ruthenium in R-3m, rhombohedral
functional: GGA-PBEsol
density of electronic states g(E) within roughly 0.2 eV on either side of the Fermi level: 0.853 states/eV per atom
average band velocity magnitude at E_F: 5.486 10⁵ m/s

ordered Mg0.5Hg0.5S in Pmn2_1, orthorhombic
functional: HSE
computed electronic band gap: 1.9 eV

Ni2InSn2, thin film exposing the (100) face, thickness ≈ 9 Å, indexed as {100} in the underlying tetragonal cell, Si substituted for the outermost Sn
functional: GGA-PBEsol
density of electronic states g(E) within roughly 0.2 eV on either side of the Fermi level: 0.544 states/eV per atom

MoPt2Se4STe in P1
functional: r2SCAN+rVV10
heat of formation: -0.4 eV/atom

Mg2Ag3In in Cmmm, neutral H interstitial, 36-atom cell
functional: HISS
density of electronic states g(E) within roughly 0.4 eV on either side of the Fermi level: 0.172 states/eV per atom

Zr3Pd12In in P4/mmm, neutral Zr vacancy (site 2 of 2), 32-atom cell, from the pure elements
functional: GGA-PBEsol
formation energy E_f: 5.4 eV

beta-NaFeO2-type magnesium silicon nitride
functional: DD-r2SCANH
computed largest gap near E_F: 6.524 eV
computed HOMO-LUMO gap: 6.524 eV
lab value: band gap 5.6 eV (X-ray emission and absorption)

SrPdAuSn2 in P4/nmm, (100) surface, 4.7 Å film
functional: r2SCAN+SOC
remark: doubtful
density of electronic states g(E) within roughly 0.2 eV on either side of the Fermi level: 0.620 states/eV per atom

YNi3AuB in P-31m, C substituting for B, 1 in 6
functional: PET-MAD-S 1.6 (machine-learned potential)
substitution energy: 0.9 eV

SrNi2Mg3 in P6/mmm
functional: r²SCAN
C33: 95.00 GPa
C44: 37.68 GPa
Poisson's ratio from the Hill-averaged bulk and shear moduli: 0.261
polycrystalline longitudinal sound velocity: 4.974 km/s
polycrystalline shear wave velocity: 2.829 km/s
Θ_D (elastic): 341.7 K

Zr5Si3N in P6_3/mcm, hexagonal, Mo_Zr center (8-fold site), on 1 of 20 sublattice sites
functional: vdW-DF3-opt1
density of electronic states g(E) within roughly 0.4 eV on either side of the Fermi level: 0.411 states/eV per atom

La3CSb in Pm-3m, Sr substituting for La, 1 in 24
functional: r²SCAN
density of electronic states g(E) within roughly 0.4 eV on either side of the Fermi level: 0.661 states/eV per atom

MgHg2ZnTe4 in R3m, (11-20) surface, 9.0 Å film
functional: r²SCAN
valence band maximum below the vacuum level: 5.4 eV

Ca3PClI2 in P4/mmm, tetragonal
functional: HSE
K_0: 35 GPa

ScMn3Ni8 in P3m1, trigonal, Mo_Mn center (next to 3 Mn, 12 Ni and 1 Sc), on 1 of 9 sublattice sites
functional: GGA-PBEsol
remark: doubtful
substitution energy: 0.2 eV

platinum diboride in Pmmn, orthorhombic
functional: GGA-PBEsol
density of electronic states g(E) within roughly 0.4 eV on either side of the Fermi level: 0.312 states/eV per atom

YGe3 in Cmcm, (100) surface, 4.0 Å film
functional: PET-OMat-S (machine-learned potential)
surface energy per unit area: 0.9 J/m2

TaFeRhZn in F-43m, cubic
functional: GGA-PBEsol
heat of formation: -0.4 eV/atom

Hf2Ni in I4/mcm, tetragonal, (101) surface, 10.0 Å thick film
functional: TM
computed electronic band gap: 0.0 eV
lab value: bulk Hf2Ni (C16, I4/mcm): band gap 0 eV (a metal, no gap)

Zr2Te in C2/m, monoclinic, neutral Vac_Te center (site 2 of 2), Zr-rich environment, 36 atoms per supercell
functional: DFT-LDA
remark: doubtful: it includes the strain energy of another functional's geometry
formation energy E_f: 1.9 eV

La2Cu2O5 in Pbam, orthorhombic, Se_Cu center, on 1 of 8 sublattice sites
functional: HSE
remark: doubtful: the cell isn't fully relaxed
density of electronic states g(E) within roughly 0.4 eV on either side of the Fermi level: 0.146 states/eV per atom

SrPd4Si2 in P4_2/mnm, tetragonal, (001) surface, 3.8 Å thick film
functional: HSE
vacuum work function: 3.6 eV

Zr2MoCu in Fm-3m, cubic, neutral Vac_Zr center, 32 atoms per supercell, pure elements as reference
functional: HSE
remark: doubtful: it includes the strain energy of another functional's geometry
formation energy E_f: 3.7 eV

RbSO4F in P-1, triclinic, P_S center, 25% P-doped
functional: r²SCAN
total magnetic moment per cell: 1 μB
largest single-site spin moment (m_max): 0.365 μB

Na2TlPO4 in I-42m, tetragonal, (100) surface, 14.1 Å thick film
functional: GGA-PBEsol
surface energy per unit area: 0.5 J/m2

Mg2HgZnTe4 in P3m1, trigonal, (11-20) surface, 11.2 Å thick film
functional: HSEsol
electron affinity χ: 3.7 eV

Ta2SnO6 in C2/m, monoclinic, (010) surface, 7.7 Å thick film
functional: HISS
valence band maximum below the vacuum level: 6.5 eV

PdSn in P6_3/mmc, hexagonal, (10-10) surface, 14.1 Å thick film
functional: GGA-PBEsol
density of electronic states g(E) within roughly 0.2 eV on either side of the Fermi level: 0.530 states/eV per atom

BaAg2AlSe4 in I222, orthorhombic, (001) surface, 12.0 Å thick film
functional: GGA-PBEsol
surface energy per unit area: 0.4 J/m2

Cu4As in I4/m, (110) surface, 12.3 Å film
functional: DFT-LDA
density of electronic states g(E) within roughly 0.2 eV on either side of the Fermi level: 0.266 states/eV per atom

AuAg14Zn in Amm2, orthorhombic, neutral Au_Ag center (site 6 of 7), 32 atoms per supercell, pure elements as reference
functional: HSE
remark: doubtful: it includes the strain energy of another functional's geometry
formation energy E_f: -0.2 eV

Sc5AgSe8 in F-43m, cubic
functional: SCAN0
computed electronic band gap: 3.1 eV